According to PBEsol, Mg2SrO3 in Immm has a mean atomic volume of 12.2 A^3/atom.
At the PBEsol level, ZnFe2RuC in P4/mmm (at 10 gigapascals) shows a volume strain ε_V of -4.022 %.